With DFT (PBEsol), we obtain for trigonal intermetallic Ru₂Co₃Rh (space group P3m1) (remark: doubtful: the cell and its end members may not have kept one structure) a mixing energy relative to RuCo₂ and RuRh₂ in the P3̄m1 structure of 17.82 meV per atom.